| Compound | Symmetry | System | Method | Calculated widest gap near the Fermi level [eV] | Calculated gap between filled and empty levels [eV] | Net spin moment of the cell [μB] | Largest spin moment on one atom [μB] |
|---|---|---|---|---|---|---|---|
| monoclinic C3 Mg2 | P2_1/c | fluorine-for-carbon substitution (F_{C}) (2-fold site), 1 in 18 | HSE06 hybrid DFT | 1.105 | 1.105 | 1 | 0.259 |
| rhombohedral Ca1 Mg1 O6 Ti2 | R3 | neutral calcium-site vacancy (V_{Ca}), 40-atom cell | HSE06 hybrid DFT | 2.955 | 1.809 | 2 | 0.575 |